bare Ru(0001), surface Ru atom (bonded to 9 Ru, and to Hf of the adsorbate; level with the adsorbate-free surface's top heavy atom) beside the adsorbed product of the step HfCl4 → HfCl3* + Cl*, coverage 0.99 per nm² by r2SCAN ΔSCF on r2SCAN+rVV10 geometries (remark: its lab check passed, but had no case like this; the product may have lower forms) → Ru 3d5/2 core-level binding energy relative to E_F (calibrated against one experimental peak) 279.58 eV, ΔBE(Ru 3d5/2) vs. the substrate peak -0.41 eV, Ru 3d5/2 core-level shift excluding final-state screening, relative to the same line of the substrate -0.47 eV, Ru 3d5/2 XPS shift due to final-state effects, measured from the substrate's own peak 0.06 eV